Simulation summary

Formula, System, Method, Remark, "Formation energy of the energetically most favourable site, charge 0 [eV]"
V_O in a-InGaZnO4 (cooling rate 270 K/ps), "168-atom sample no. 8, Fermi level at the conduction band minimum, against ½O2", r²SCAN, a learned potential made the glass; not checked against measurements, 2.45